{"formula": "Y4Se3S", "sg": "Cmmm", "xc": "DFT-r2SCAN", "real part of the dielectric constant at a wavelength of 633 nm": -6.2, "ε″(633 nm)": 5.1}
{"formula": "vanadium boride (VB3)", "sg": "R-3m, no. 166", "xc": "DFT-r2SCAN", "mean net atomic charge of V from Bader analysis [e]": 1.28, "mean net atomic charge of B from Bader analysis [e]": -0.43}
{"formula": "Rb(NH3)2Se", "sg": "C2/c", "xc": "r2SCAN+rVV10", "nearest-neighbour bond length d(N–H) [Å]": 1.02, "nearest-neighbour bond length d(H–Se) [Å]": 2.65, "nearest-neighbour bond length d(Rb–N) [Å]": 3.08}
{"formula": "Sc6GeTe2Se3", "sg": "C2/m, no. 12", "xc": "DFT-r2SCAN", "resistivity–mean free path product along the worst axis [×10⁻¹⁶ Ω m²]": 25.0}
{"formula": "sodium gold indium iodide (Na2AuInI6)", "sg": "R3, no. 146", "xc": "r2SCAN+rVV10", "energy above the hull (EAH) [meV atom⁻¹]": 55, "cohesive energy (E_coh) [eV/atom]": 2.53, "theoretical density [g/cm³]": 5.17, "heat of formation with spin-orbit effects included [eV/atom]": -0.769}
{"formula": "C9H16N2O4S", "sg": "P2_1, no. 4", "xc": "r2SCAN+rVV10", "electron density-of-states effective mass [m_0]": 7.0, "effective density of states for electrons at room temperature [cm⁻³]": 4.6e+20, "ΔE to next CB [eV]": 0.00, "hole effective mass [m_0]": 9.0, "m_h* (DOS) [m_0]": 12, "effective density of states for holes at room temperature [cm⁻³]": 1e+21}
{"formula": "Ti2Fe intermetallic", "sg": "I4/mmm, no. 139", "xc": "DFT-r2SCAN", "atomic volume [Å³/atom]": 14.4}
{"formula": "rubidium potassium vanadium chloride (RbKV2Cl8)", "sg": "R-3, no. 148", "xc": "r2SCAN+U+rVV10", "principal component of the electric field gradient at the rubidium site [×10²¹ V/m²]": -2.89, "electric field gradient asymmetry η at the rubidium nucleus": 0.00, "Rb quadrupolar coupling constant C_Q (absolute value) [MHz]": 9.33, "highest nuclear quadrupole resonance frequency of rubidium [MHz]": 4.66, "principal component of the electric field gradient at the potassium site [×10²¹ V/m²]": 0.174, "electric field gradient asymmetry η at the potassium nucleus": 0.00}
{"formula": "C24H20O10S2", "sg": "P-1, no. 2", "xc": "r2SCAN+rVV10", "calculated smallest direct gap [eV]": 2.52}
{"formula": "Rb4ScSbCl12", "sg": "P4/mmm, no. 123", "xc": "r2SCAN+rVV10", "calculated energy gap [eV]": 1.34}
{"formula": "barium zinc technetium oxide (Ba2ZnTcO6)", "sg": "Fm-3m, no. 225", "xc": "DFT-r2SCAN", "partial DOS of Ba 5d states at E_F per eV and Ba atom": 0.090, "partial DOS of Zn 3d states at E_F per eV and Zn atom": 0.013, "partial DOS of Tc 4d states at E_F per eV and Tc atom": 2.26, "partial DOS of O 2p states at E_F per eV and O atom": 0.30}
{"formula": "Y2O2(CN2) (yttrium oxide carbodiimide)", "sg": "P6_3/mmc, no. 194", "xc": "DFT-r2SCAN", "mean net atomic charge of Y from Bader analysis [e]": 2.22, "mean net atomic charge of C from Bader analysis [e]": 1.76, "mean net atomic charge of O from Bader analysis [e]": -1.43, "mean net atomic charge of N from Bader analysis [e]": -1.67}